Calculated properties

formula; space group; system; functional; remark; result; measured
Bi3SbTe6; No. 8; two-dimensional (2D) nanosheet, thickness of 2 layers; HSE06@PBE; -; calculated band gap 0.92 eV; -
HfSTe; No. 156; two-dimensional (2D) nanosheet, 1-layer slab; PET-OMat-S (machine-learned potential); doubtful: it includes the strain energy of another functional's geometry; energy of formation -1.19 eV/atom; -
MoZrN2; No. 187; substitutional Hf impurity at the Zr site, Hf doping level: 11.1%; r²SCAN; -; density of states within about 0.4 eV of the Fermi level 0.431 states/eV per atom; -
Tl2Cs2Cl3F3; No. 160; -; PBE; -; mean electron mass 0.66 m_e; -
ordered K0.5Li0.5Ta0.5Nb0.5O3; No. 216; -; MS2; doubtful: it includes the strain energy of another functional's geometry; energy of mixing from K2TaNbO6 and Li2TaNbO6 in the Fm-3m structure 3.888 meV/atom; -
altaite (PbTe); -; substitutional Bi impurity at the Te site, on 1 of 16 sublattice sites; PBEsol; -; "lattice constant a 6.437 Å; mean distance from the doped site to its 6 nearest neighbours 3.199 Å; change in volume per atom -0.389 %"; -
BeZn3O4; I-42m; neutral O vacancy, 32-atom cell, from the pure elements; SevenNet-0 (machine-learned potential); -; defect formation energy 4.71 eV; -
wurtzite AlAs(10-10) slab; No. 186; 10.4 Å thick layer; LAK; -; ionization energy 5.65 eV; AlAs (F-43m): ionisation energy 6 eV
W3S4Se2; Cm; -; PBE+D3(BJ); -; energy of formation -0.83 eV/atom; -
GaBN2(11-20) slab; No. 156; 4.3 Å thick layer; HSE06@PBE; -; electron affinity 3.29 eV; -
tetragonal WCaO4(001) slab; -; 8.6 Å thick layer; PET-OMAD-S (machine-learned potential); -; surface energy 0.49 J/m2; -
ordered Sn0.5Ge0.5Te(010) slab; No. 8; 6.4 Å thick layer; HSE06@PBE; -; calculated band gap 0.61 eV; -